{"formula": "SSeSnTe4Zr2", "sg": "Cm, No. 8", "xc": "DFT (r2SCAN)", "remark": "doubtful: it relaxed to a cell whose proportions differ from the given one's by over 8%", "DOS within ~0.4 eV of EF [states/eV per atom]": 0.282, "G_VRH [GPa]": 11.51, "polycrystalline Young's modulus (Hill) [GPa]": 28.55, "max. Γ phonon freq. (computed cell) [cm^-1]": 284.0, "Hill-averaged Poisson ratio": 0.240, "longitudinal acoustic velocity (polycrystalline average) [km/s]": 2.497}
{"formula": "YbScBi4O8I2", "sg": "I4/mmm", "xc": "TM", "DOS within ~0.4 eV of EF [states/eV per atom]": 0.346}
{"formula": "Pt2Sn3", "sg": "P63/mmc, No. 194", "case": "Rh_Sn (6-fold site), 5.56% Rh", "xc": "r2SCAN+SOC", "DOS within ~0.4 eV of EF [states/eV per atom]": 0.370}
{"formula": "Ca2Pd3Sb", "sg": "P63/mmc", "xc": "DFT (r2SCAN)", "DOS within ~0.4 eV of EF [states/eV per atom]": 0.482}
{"formula": "AuCu5Zn2", "sg": "Pbam, No. 55", "xc": "hybrid DFT (HSE06)", "DOS within ~0.4 eV of EF [states/eV per atom]": 0.221}
{"formula": "LaPtAlO6", "sg": "P312", "case": "neutral Al interstitial, 27-atom cell", "xc": "BEEF-vdW", "DOS within ~0.4 eV of EF [states/eV per atom]": 0.492}
{"formula": "CaY2Cu6", "sg": "P6/mmm", "case": "neutral Y vacancy, 27-atom cell", "xc": "DFT (PBEsol)", "DOS within ~0.4 eV of EF [states/eV per atom]": 0.538}
{"formula": "HfN4Ti4Zr3", "sg": "Pm, No. 6", "case": "C_N (next to 5 Ti and 1 Zr), 1 in 8", "xc": "DFT (r2SCAN)", "DOS within ~0.4 eV of EF [states/eV per atom]": 0.475}
{"formula": "Ga4InPSb4", "sg": "R3m, No. 160", "xc": "hybrid DFT (HSE06)", "DOS within ~0.4 eV of EF [states/eV per atom]": 0.034}
{"formula": "L12 TiAl3", "sg": "Pm-3m", "case": "Zr substituting for Ti, 1 in 8", "xc": "DFT (r2SCAN)", "DOS within ~0.4 eV of EF [states/eV per atom]": 0.502}
{"formula": "Nb7P8Ta", "sg": "Cmm2, No. 35", "case": "O_P (site 3 of 5), 6.25% O", "xc": "TM", "DOS within ~0.4 eV of EF [states/eV per atom]": 0.291}
{"formula": "Ti2Ir2Co2GaAl", "sg": "P-4m2", "case": "Mn substituting for Ti (site 1 of 2), 1 in 8", "xc": "DFT (r2SCAN)", "DOS within ~0.4 eV of EF [states/eV per atom]": 0.288, "spin polarization near the Fermi level [%]": 84.10, "net μ_spin per cell [μ_B]": 11.01, "largest local magnetic moment (spin contribution) [μ_B]": 3.567}